Simulation summary

a (010)-oriented monoclinic ordered Mg0.25Zn0.75S0.25Se0.75 surface [#8] (8.0 Å film) was studied in r2SCAN, where its E_vac − E_CBM equals 3.4 eV. Within HSE06, the (010) surface of SnGe2SeTe2 [Cm] (6.3 Å film) is found to have an E_vac − E_CBM of 4.2 eV. a (010)-oriented monoclinic MgSiPAs surface [#9] (16.5 Å film) was studied in SCAN (remark: doubtful: it includes the strain energy of another functional's geometry), where its surface energy equals 0.9 J m⁻². a (101)-oriented tetragonal Al2Cu4Y surface [#139] (11.9 Å film) was studied in HISS (remark: doubtful), where its work function Φ equals 4.7 eV. orthorhombic ordered Cs0.5Rb0.5Na2As0.75P0.25 [#42] was studied in WC (remark: doubtful: it includes the strain energy of another functional's geometry), where its enthalpy of formation equals -0.4 eV/atom. Within HSE06, monoclinic VNbO5 [#11] is found to have a computed electronic band gap of 3.5 eV. Within r2SCAN+D3(BJ), I incorporated on the Se sublattice (ISe) (site 2 of 3) in trigonal ordered In0.25Ga0.75Te0.25Se0.75 [#156] (1 in 12) is found to have a unit cell dimension a of 3.943 angstrom, a unit cell dimension c of 16.58 angstrom, a mean distance between the dopant and its 3 nearest neighbours of 2.815 angstrom and an atomic volume change ΔΩ/Ω0 of 1.763 %. Within r2SCAN+D3(BJ), Fe substituting for Ga in hexagonal GaTe [P63/mmc] (1 in 16) is found to have a D(E) averaged from about 0.4 eV below to about 0.4 eV above EF of 0.124 states/eV per atom, a spin polarization near the Fermi level of -44.17 %, a M_tot per cell of 4.567 μB and a largest single-site spin moment (m_max) of 3.474 μB.